[HSE06 ΔSCF on r²SCAN+rVV10 geometries] hydroxylated monoclinic ZrO2(-111), with 2.3 terminal OH, 2.3 bridging OH and 2.3 H2O per nm², surface Zr atom (bonded to 7 O; 2.7 Å below the surface's top heavy atom; one of 9 alike) (remark: its lab check passed, but had no case like this; less sure for a transition metal in a compound): binding energy offset of the zirconium 3d5/2 photoemission peak from the substrate's own peak = 0.15 eV
[r²SCAN+rVV10] α-cristobalite SiO2(101) with 4.9 single silanols per nm², surface O atom (bonded to Si, and to Si of the adsorbate; level with the adsorbate-free surface's top heavy atom) beside the adsorbed product of the step O-H* + SiH2(NEt2)2 → O-SiH2(NEt2)* + HNEt2, coverage 0.61 per nm² (remark: the product may have lower forms): O–Si bond length = 1.61 angstrom, substrate–adsorbate bond distance d(O–Si) = 1.63 angstrom
[r²SCAN] Ti solute atom at the Σ3 (111) symmetric tilt grain boundary about [1-10] in fcc Cu, lowest-energy site, one solute atom per 0.66 nm²: minimum Ti-Cu distance from the solute = 2.56 angstrom, q_Bader of the Ti solute = 1.39 e, Voronoi cell volume of the Ti solute = 12.0 Å³
[RPBE] W6/Ru(0001), no chemical reaction with the support (remark: the same calculation in r2SCAN+rVV10 missed its lab check; a larger cell may hold a lower, longer shape): energy of the heaped or upright form less the flat-lying form = 0.83 eV
[a mean-field microkinetic model on rev-vdW-DF2 (worse than guessing on published processes)] Mo(PhEt)2/purge/CH3OH/purge sequence for thermal Mo ALD on Mo(110), doses: 10 Pa for 2 s then 100 Pa for 10 s, with 5 s purges, PhEt: ethylbenzene (remark: this model missed its lab check; the model has no sink for the precursor's carbon, so any that stays limits growth; saturation is unsure, as dense layers rebuild the surface; no growth of Mo, with solid C favoured; that may be false, as this functional puts deposition too far uphill; not yet steady): net Mo growth per cycle at 200 °C = 0.00 atoms/nm²
[transition-state theory on rev-vdW-DF2//r²SCAN+rVV10] amorphous Si3N4, surface groups: 4.3 NH2/nm² + 4.3 NH/nm², reaction Ru(dmbd)(CO)3 → Ru(dmbd)(CO)2* + CO (Ru(dmbd)(CO)3 = tricarbonyl(2,3-dimethylbutadiene)ruthenium) at a full inhibitor layer of acetic acid (bound by AcOH + NH2* → C2H3O2* + NH3; 4.3 per nm²), lateral cell area 1.16 nm², under 10 Pa of gas (remark: not checked against measurements; a spectator ligand has slipped on or left its metal; its edge-sharing tetrahedra may be unusually reactive; one patch of a glass that a learned potential made; the slab has a lower form; with estimated vibrations): log10 of the site-normalised net rate (s⁻¹) at 150 °C, parallel reactions not considered = -27.5, log10 of the site-normalised net rate (s⁻¹) at 250 °C, parallel reactions not considered = -22.3, log10 of the site-normalised net rate (s⁻¹) at 350 °C, parallel reactions not considered = -18.8
[r²SCAN on HSE06 geometries] sapphire (Al2O3), (H_i + F_O) complex, charge -1, spin 1/2, about C1 symmetry, nucleus: Al with 6 O at 1.79 to 2.00 Å, 3.22 Å from the atom with the most spin (remark: this charge is never the stable one): ²⁷Al quadrupolar coupling constant = -6.22 MHz, spin density integrated over the atom's Voronoi cell = 0.010 electrons
[PBEsol on HSE06 geometries] diamond cubic Si (Fd-3m, No. 227), (C_i + Pt_Si) complex, charge +1, spin 1/2, about Cs symmetry, nucleus: Si with 1 C at 1.81 Å, 3 Si at 2.34 to 2.44 Å and 1 Pt at 2.45 Å, 1.81 Å from the atom with the most spin: spin density integrated over the atom's Voronoi cell = 0.020 electrons